At the r²SCAN+rVV10 level, the reaction Ru(chd)(CO)2* + H2 → RuH(CO)2(chd·H)* on amorphous SiO2 with 4.1 OH per nm², carrying the product of Ru(chd)(CO)3 → Ru(chd)(CO)2* + CO (1.45 nm² cell) (remark: one patch of a glass that a learned potential made; the precursor's own reaction is doubtful; the slab has a lower form) shows a H-C distance of the bond formed in the reaction, in the product geometry of 1.09 Å and a Ru-H distance of the bond formed in the reaction, in the product geometry of 1.65 Å.